Computed values

* (10$\bar{1}$0) In1 Mo3 Se3 surface (space group P6$_3$/m), slab: large: the study of adsorption in BEEF-vdW (on RPBE's structures) BEEF-vdW ensemble spread of the C* binding energy 0.32 eV
* MgPd6Sb (space group Fm-3m), (111) surface, slab: large: the study of adsorption in BEEF-vdW (on RPBE's structures) BEEF-vdW ensemble spread of the C* binding energy 0.40 eV, BEEF-vdW ensemble standard deviation of the CH$_3$ adsorption energy 0.17 eV, BEEF-vdW error estimate for the adsorption energy of C relative to that of CH$_3$ 0.40 eV
* LuPtP (space group P-6m2), (10-11) surface, slab: large: the study of adsorption in BEEF-vdW (on RPBE's structures) BEEF-vdW ensemble spread of the C* binding energy 0.48 eV, BEEF-vdW ensemble spread of the O* binding energy 0.30 eV, BEEF-vdW ensemble standard deviation of E$_{ads}$(C) − E$_{ads}$(O) 0.70 eV